DFT results

| Crystal | Symmetry | Case | Theory | Arithmetic mean of the Voigt and Reuss shear moduli [GPa] | Young's modulus E in the Hill approximation [GPa] | ν_VRH | Isotropic aggregate V_P [km s⁻¹] | S-wave velocity of the polycrystalline material [km s⁻¹] | Elastic-constant Debye temperature T_D [K] |
|---|---|---|---|---|---|---|---|---|---|
| Sr2CaMgPb2 | P21/c | 2 + 2 superlattice | SevenNet-0 (machine-learned potential) | 10.55 | 28.20 | 0.336 | 2.837 | 1.410 | 145.3 |